Computed values

With PET-OMAD-S+D3(BJ) (machine-learned potential), we obtain for AgAlSSe (Cc) a lowest optical phonon at the zone centre (negative if imaginary) of 19.12 cm⁻¹.
Calculations on a freestanding sheet of ordered HfS0.5Se1.5 (Pm) (3 layers) with r²SCAN+rVV10 (remark: doubtful) yield an electron affinity of 5.17 eV.
With DFT-PBE, we obtain for magnesium hafnate (R-3) a volume of 11.7 Å³/atom.
Calculations on ordered Sb2Se1.5Te1.5 (P2/m) with DFT (LDA) yield an energy of formation of -0.17 eV/atom.
With DFT-PBEsol, we obtain for the (11-20) surface of Ca2Y2CAs2 (P-6m2) (6.2 Å film) a surface energy of 0.92 J/m2.
With DFT-PBE, we obtain for Sc4AlN5 (C2/m) (remark: doubtful: it includes the strain energy of another functional's geometry) an energy of formation of -1.79 eV/atom.
Calculations on ordered Mg0.6Zn0.4O(110) surface (I4/mmm) (4.3 Å film) with DFT-r2SCAN yield an ionization energy of 5.31 eV.
Calculations on a Cd_Al center (next to 1 Al and 3 S) in a sheet of ordered AlSe0.5S0.5 (4.17% Cd) with DFT-PBEsol (remark: doubtful) yield an ionization energy of 5.92 eV.